{"formula": "RhH(CO)4 + NH2 → Rh(CO)4 + NH3 (abstraction, gas phase)", "xc": "ωB97M-V//ωB97X-D3(BJ)", "Eckart tunnelling factor κ at 100 °C for the highest TS": 1, "Eckart tunnelling factor κ at 200 °C for the highest TS": 1, "Eckart tunnelling factor κ at 300 °C for the highest TS": 1, "Eckart tunnelling factor κ at 400 °C for the highest TS": 1}
{"formula": "HCHO on Rh(111) with 11.9 preadsorbed F atoms per nm²", "case": "in-plane cell area 1.01 nm²", "xc": "rev-vdW-DF2", "d_min(O–Rh), adsorbate O to surface Rh [Å]": 2.07, "intra-adsorbate C–H bond length [Å]": 1.10, "intra-adsorbate C–O bond length [Å]": 1.23}
{"formula": "3C-SiC", "sg": "F-43m, #216", "case": "P_Si-V_C, 3C polytype, charge +2, spin 1/2, about C3v symmetry, nucleus: C with 4 Si at 1.88 to 1.89 Å, 4.68 Å from the atom with the most spin, mean of 3 alike", "xc": "r2SCAN on HSE06 geometries", "Voronoi atomic spin population ρ [electrons]": 0.013}
{"formula": "rhombohedral LaAlO3", "case": "B_La defect, under the most favourable growth conditions for the dopant, Δμ_B = -5.25 eV and Δμ_La = -8.14 eV relative to the elemental phases", "xc": "r2SCAN with HSE06 band edges", "remark": "a lower state may be missing; not checked against measurements", "formation energy (charge 0, Fermi level at VBM) [eV]": 3.31, "defect formation enthalpy with the Fermi energy at midgap [eV]": 3.31}
{"formula": "isolated Sn adatom at the B-type step (triangular microfacet) on Au(111)", "xc": "transition-state theory on r2SCAN+rVV10", "remark": "this method missed its lab check on barriers; the prefactor is assumed, and may be tenfold off", "Γex per path for step descent at 25 °C [s⁻¹]": 7.8e+10}
{"formula": "HfN(100) slab, initially bare, with F surface coverage of 29.4 atoms per square nanometre", "case": "reaction HF(g) → F(surface) + 1/2 H2(g), surface area of 0.81 nm² per cell", "xc": "r2SCAN+rVV10", "remark": "not checked against measurements; a rebuilt layer, which a real surface needn't reach; the slab may be too thin", "coverage-averaged reaction energy, 0 → this coverage [eV]": -1.74}
{"formula": "orthorhombic antipolar Hf0.5Zr0.5O2 (space group No. 61, Pbca) containing barium on 3.12% of its cation sites and charge-balancing oxygen vacancies on 1.56% of its O sites", "case": "in-plane lattice fixed to the polar phase's (111) plane at +3% biaxial strain, most stable orientation of this phase, one Zr16Hf15BaO63 special quasirandom structure", "xc": "r2SCAN+rVV10", "remark": "not checked against measurements", "shortest pseudocubic lattice parameter [Å]": 5.106, "median of the three pseudocubic lattice parameters [Å]": 5.155, "long-axis lattice parameter of the pseudocubic cell [Å]": 5.329}
{"formula": "amorphous phase of In-Ga-Zn-O with 3:2:1 cation stoichiometry", "case": "O atom (bonded to 1 Ga and 3 Zn; 2.73 Å from the defect) at an O vacancy (charge +2; the missing O was bonded to 1 In, 1 Ga and 2 Zn; nearest metals In at 2.2 Å, Zn at 2.3 Å, Ga at 2.5 Å, Zn at 2.6 Å and In at 3.6 Å)", "xc": "r2SCAN", "remark": "such values missed their lab check; a learned potential made the glass; includes a lasting rearrangement of the glass", "NQCC C_Q for ¹⁷O [MHz]": 2.80, "quadrupolar asymmetry": 0.76}
{"formula": "Zr–O bond-breaking reaction between HF2⁻ and Zr(OSiH3)2(OH)-OSiH3 (zirconium silicate in the cluster approximation) under aqueous conditions", "case": "3 additional explicit waters, etchant concentration 1 mol/L, via initial coordination of the entering group to the metal", "xc": "r2SCAN-D4/SMD//B3LYP-D4", "remark": "this method missed its lab check; includes the metal's uptake of water; the metal may hold too few waters; forms with a further bridge, which can be much lower, were left out", "free energy of intermediate 3 with respect to the isolated reactants at 25 °C (bond not yet cleaved, metal bearing a new group other than water) [kJ/mol]": -75.1, "ΔG(TS4) vs. separated reactants (Zr–O cleavage, 25 °C) [kJ/mol]": -43.9, "relative Gibbs energy of the post-reaction complex (25 °C, separated reactants as zero) [kJ/mol]": -72.7}
{"formula": "h-BN", "case": "Al_B-Si_B, at the measured lattice, charge 0, spin 1/2, about C1 symmetry, nucleus: B with 3 N at 1.43 to 1.46 Å, 2.62 Å from the atom with the most spin", "xc": "DD-PBE0 on HSE06 geometries", "isotropic ¹¹B hyperfine coupling constant [MHz]": -1.60, "dipolar hyperfine coupling T of ¹¹B (A∥ = a_iso + 2T) [MHz]": 0.61, "¹¹B quadrupolar coupling constant CQ [MHz]": 3.72, "Voronoi atomic spin population ρ [electrons]": 0.004}
{"formula": "bixbyite In2O3", "case": "Ru_In defect, charge +1, spin 1, on the In site with 6 O at a mean 2.18 Å, about Ci symmetry, nucleus: O with 1 Ru at 1.97 Å and 3 In at 2.22 to 2.30 Å, 1.97 Å from the atom with the most spin, mean of 2 alike", "xc": "HSE06", "atomic p spin population ρp (PAW sphere) [electrons]": 0.064}
{"formula": "Pt(111)/w-Al0.67Sc0.33N(0001)/Pt(111) capacitor in short circuit", "case": "8 cation planes thick, ordered alloy with zigzag chains of the rarer cation, fcc Pt strained to fit the film, abrupt single-domain model, with Ti in place of the metal of the electrode's first plane at its top interface, polarized toward the top interface, planes counted from the interface that the polarization points away from", "xc": "r2SCAN+rVV10", "remark": "not checked against measurements; an electrode reconstructed", "Fermi-level density of states of cation layer 1 [per eV per cation]": 0.020, "Fermi-level density of states of cation layer 2 [per eV per cation]": 0.0041, "Fermi-level density of states of cation layer 3 [per eV per cation]": 0.00041, "Fermi-level density of states of cation layer 4 [per eV per cation]": 0.00010, "Fermi-level density of states of cation layer 5 [per eV per cation]": 0.00014, "Fermi-level density of states of cation layer 6 [per eV per cation]": 0.00073}
{"formula": "adsorbate-free hexagonal La2O3(0001)", "case": "surface O atom (bonded to 4 La; 1.1 Å below the adsorbate-free surface's top heavy atom) beside reacted H2S (split into SH (on La) and H (on O)), θ = 0.83 nm⁻²", "xc": "r2SCAN ΔSCF on r2SCAN+rVV10 geometries", "remark": "its lab check passed, but had no case like this; other products may be lower; a little less sure, as it converged slowly", "O 1s core-level binding energy (CLBE, from the surface's pre-adsorption vacuum level, aligned to one measured peak) [eV]": 532.87}
{"formula": "polar orthorhombic (Pca21) HfO2 with La on 6.25% of the cation sites and P on 6.25% of the cation sites", "case": "stress-free, one quasi-random Hf28La2P2O64 cell", "xc": "r2SCAN", "average low-frequency dielectric constant at constant strain": 29.7, "static dielectric constant along the long a axis at fixed strain": 22.1, "κ along b (static, fixed strain)": 28.8, "static dielectric constant parallel to the polarization axis c at constant strain": 38.1}
{"formula": "amorphous In-Zn-O with In:Zn = 1:3", "case": "81 O atoms, defect-free, melt-quenched sample 7", "xc": "r2SCAN", "remark": "not checked against measurements; a learned potential made the glass", "mean O 1s core-level binding-energy shift in the initial-state approximation for the 14 sites coordinated by 2 In and 2 Zn, referenced to the mean of all O sites [eV]": 0.17, "mean O 1s core-level binding-energy shift in the initial-state approximation for the 8 sites coordinated by 3 In and 1 Zn, referenced to the mean of all O sites [eV]": -0.10, "mean O 1s core-level binding-energy shift in the initial-state approximation for the 4 sites coordinated by 1 In and 2 Zn, referenced to the mean of all O sites [eV]": -0.39, "mean O 1s core-level binding-energy shift in the initial-state approximation for the 33 sites coordinated by 1 In and 3 Zn, referenced to the mean of all O sites [eV]": 0.04, "average initial-state O 1s binding energy shift of the 17 atoms coordinated by 4 Zn, relative to the average over all O atoms [eV]": 0.00}
{"formula": "glassy InGaZnO4", "case": "In atom (with a share of the trapped electrons; neighbours O at 2.16, 2.17, 2.24, 2.26 and 2.57 Å; nearest metal In at 2.80 Å; 1.91 Å from the defect) at an O vacancy with one H 2.3 Å away (charge -1; as H on metal; the missing O was bonded to 3 In and 1 Ga; the metals nearest to the vacant site are In at 1.9 Å, In at 1.9 Å, Ga at 2.1 Å, In at 2.6 Å and Ga at 3.6 Å)", "xc": "r2SCAN", "remark": "a learned potential made the glass; it may ionize in a larger cell; metals trap two of the electrons, and in HSE06 such forms are almost never as stable as charge +1", "ns(defect) − ns(no defect) within the same atom's sphere": 0.14}
{"formula": "rutile (TiO2)", "case": "Cr_Ti defect, charge +1, spin 1/2, about C1 symmetry, nucleus: Ti with 6 O at 1.90 to 2.01 Å, 2.94 Å from the atom with the most spin", "xc": "r2SCAN on HSE06 geometries", "Voronoi atomic spin population ρ [electrons]": 0.007}
{"formula": "RhSi", "sg": "Pnma", "case": "free-standing 0.94 nm diameter [100] nanowire, 28 atoms per repeat, as Rh14Si14", "xc": "PBEsol on rescaled r2SCAN geometries", "remark": "partly reconstructed from the ideal cut", "g(EF), electronic density of states per atom at the Fermi level [states/(eV atom)]": 0.429}
{"formula": "amorphous In-Ga-O with In:Ga = 1:5", "case": "O atom (neighbours Ga at 1.85 Å (which has 4 O), Ga at 1.87 Å (4 O), Ga at 2.04 Å (5 O); 2.33 Å from the defect) at interstitial H (charge -1; as H on metal; nearest metals Ga at 1.5 Å, Ga at 2.7 Å, Ga at 2.9 Å, In at 3.2 Å and Ga at 3.3 Å)", "xc": "HSE06 on r2SCAN geometries", "remark": "such values missed their lab check; a learned potential made the glass; usually not the lowest form at this charge; includes a lasting rearrangement of the glass", "NQCC C_Q for ¹⁷O [MHz]": 5.25, "quadrupolar asymmetry": 0.64}
{"formula": "clean β-Si3N4(0001) slab", "case": "band of the rock of CH3 bonded to C (mixed with the rock of CH3 bonded to N; rock of CH2 bonded to C and N; the 2nd highest in wavenumber of 3 such; 3 modes per cell) at the reacting site after the step Hf(NEtMe)4 → Hf(NEtMe)3* + NEtMe*, in-plane cell area of 1.5 nm²", "xc": "PBEsol", "remark": "not checked against measurements; the product may have lower forms; rough, from few k-points", "infrared band strength per cell, summed over the two in-plane axes [km/mol]": 51}
{"formula": "outdiffusion of nitrogen at the RuAl(100) surface with Al termination", "case": "weakest-bound of 7 N adatoms per supercell (9.8 atoms/nm²), from its preferred site 2.15 to 4.3 Å below the surface to its preferred subsurface site in the top 2.15 Å, others still adsorbed", "xc": "r2SCAN+rVV10 on rescaled rev-vdW-DF2 geometries", "remark": "not checked against measurements; the saddle leads to a state with another adatom moved; not the effective barrier, as the route passes a lower minimum that would trap the atom", "saddle-point energy relative to the initial site, ZPE not included [eV]": 2.03}
{"formula": "bare Mo(110) slab", "case": "F atom (bonded to Ta) of intact adsorbed TaF5, θ = 0.89 nm⁻²", "xc": "RPBE ΔSCF on r2SCAN+rVV10 geometries", "remark": "its lab check passed, but had no case like this; partly dissociated, with a bond stretched by over 18%", "binding energy of the F 1s photoemission line (zero at the Fermi level, calibrated using one measured line) [eV]": 684.63}
{"formula": "Si", "case": "Se_Si-Te_Si, global-minimum configuration found for each charge state", "xc": "HSE06", "Fermi level above EV at which the stable charge state changes between +1 and 0, for a hydrostatic volume change of -1.5% [eV]": 1.023, "Fermi level above EV at which the stable charge state changes between +1 and 0, for a hydrostatic volume change of +1.5% [eV]": 1.060, "ε(+1/0) − E_VBM at -2% (001) biaxial strain, lowest-energy orientation [eV]": 0.867, "Fermi level above EV at which the stable charge state changes between +1 and 0, for the lowest-energy defect orientation at -1% strain under uniaxial stress along [110] [eV]": 0.966, "Fermi level above EV at which the stable charge state changes between +1 and 0, for the lowest-energy defect orientation at +1% strain under uniaxial stress along [110] [eV]": 1.023}
{"formula": "amorphous In-Ga oxide (In:Ga = 3:1)", "case": "O atom (bonded to 3 In; to 3 In and 1 Ga without the defect; 2.90 Å from the defect) at an O vacancy (charge 0; the missing O was bonded to 4 In; nearest metals In at 1.7 Å, In at 2.3 Å, In at 2.6 Å, In at 2.7 Å and Ga at 2.9 Å)", "xc": "r2SCAN", "remark": "not checked against measurements; a learned potential made the glass; it may ionize in a larger cell; with the core hole its sign may differ", "initial-state ΔBE(O 1s) vs. the O mean in the defect-free film [eV]": -0.71, "initial-state O 1s core-level binding energy shift relative to the same atom in the defect-free structure [eV]": -0.26}